DFT results

Q: What does rev-vdW-DF2 give for SiH$_{3}$CH$_{3}$ on Co/Si-terminated CoSi(100) with 3.2 Me-amd nm⁻² preadsorbed (1.56 nm² cell, Me-amd: N,N'-dimethylacetamidinate) (remark: it may split as it lands; the layer has a lower arrangement that the search missed)?
A: The shortest adsorbate-to-substrate Si–Co bond distance is 2.35 angstrom, the shortest silicon-silicon bond from adsorbate to surface is 2.91 angstrom, the shortest adsorbate-to-substrate H–Co bond distance is 1.53 angstrom, the C–H bond length in the adsorbate is 1.10 angstrom, the C–Si bond length in the adsorbate is 1.93 angstrom and the r$_{max}$(Si–H), adsorbate-internal bonds is 1.73 angstrom.